β-Si₃N₄(0001) surface with 6.0 NH₂/nm² and 6.0 NH/nm², reaction N-H* + AlMeCl2 → N-AlCl2* + CH4 (first ligand exchange), in-plane supercell area of 1.50 nm² | r²SCAN+rVV10 | slab HOMO energy vs. vacuum after reaction (any gas-phase product removed) -4.81 eV | vacuum-referenced LUMO level of the slab after the step and desorption of any gaseous product -1.45 eV | change in outward dipole moment per cell from the pre-reaction to the post-reaction surface (any gaseous product removed) -0.47 e Å
α-cristobalite SiO₂(101) slab with 4.9 single Si–OH groups per square nanometer of surface, reaction Ta-O-H* + InMe3 → Ta-O-InMe2* + CH4 (next cycle's ligand exchange; following O-H* + TaCl5 → O-TaCl4* + HCl and then O-TaCl4* + H2O → O-TaCl3(OH)* + HCl and then O-TaCl3(OH)* + H2O → O-TaCl2(OH)2* + HCl and then O-TaCl2(OH)2* + H2O → O-TaCl(OH)3* + HCl and then O-TaCl(OH)3* + H2O → O-Ta(OH)4* + HCl; the grafted Ta is bonded to one O and one OH of the surface), in-plane supercell area of 1.63 nm² | r²SCAN+rVV10 | highest occupied orbital energy E_HOMO of the unreacted slab (vacuum level at zero) -7.53 eV | E_LUMO of the slab vs. vacuum (before the step) -1.79 eV | slab HOMO energy vs. vacuum after reaction (any gas-phase product removed) -6.52 eV | vacuum-referenced LUMO level of the slab after the step and desorption of any gaseous product -1.64 eV
Si(110), with one H on each top Si atom, etch step (*Si)SiF3 + HCl(g) → *SiH + SiClF3(g) (HCl breaking the last Si-Si back bond; once the site has reacted with 2 HF), 1.25 nm² cell | r²SCAN+rVV10 (remark: its k-points omit Γ, so the gap may be too wide) | slab valence band maximum (VBM) including surface states, relative to vacuum, before reaction -5.54 eV | energy of the lowest unoccupied state of the initial slab, referenced to vacuum -3.48 eV
Ge(110), with one H on each top Ge atom, etch step (*Ge)(*GeH)2GeBr + H2O(g) → (*Ge)(*GeH)GeBr(OH) + *GeH2 (H2O breaking the Ge-Ge chain bond), 1.36 nm² cell | r²SCAN+rVV10 (remark: its k-points omit Γ, so the gap may be too wide) | slab valence band maximum (VBM) including surface states, relative to vacuum, before reaction -5.20 eV | energy of the lowest unoccupied state of the initial slab, referenced to vacuum -3.09 eV